First-principles data

DFT-HSE06 predicts that Tl2TeCl4Br2 (I4/mmm) has a computed electronic band gap of 2.9 eV.